DFT results

| Compound | Symmetry | Theory | Result |
|---|---|---|---|
| Al12WMg16 | R3m | r²SCAN | energy of formation 0.04 eV per atom |
| Ag5Sc6 | Immm | r²SCAN | colour CIELAB (L*) 69; colour CIELAB (a*) 8; colour CIELAB (b*) -1; colour CIELAB (C*) 8 |